First-principles data

crystal & symmetry & functional & result \\
\hline
CsBa2Cr2H11 & I4/mmm & r2SCAN & Ba quadrupolar coupling constant CQ (absolute value) 3.65 MHz; maximum barium nuclear quadrupole resonance (NQR) frequency 1.83 MHz; main component Vzz of the EFG tensor at Cr 2.38 ×10²¹ V/m²; asymmetry parameter of the electric field gradient at Cr 0.00; Cr quadrupolar coupling constant CQ (absolute value) 8.64 MHz; maximum chromium nuclear quadrupole resonance (NQR) frequency 4.32 MHz \\
monoclinic Tl3NpSn2Te6 & #12 & HSE06 & calculated Eg 0.00 eV \\
Sc2TiPt9 & P4/mmm & r2SCAN & real part ε1 of the complex permittivity for 633 nm light 17; optical dielectric constant (imaginary part, 633 nm) 33 \\
monoclinic Cs2HgUCl6 & #11 & r²SCAN+rVV10 & ΔEf -2.06 eV atom⁻¹ \\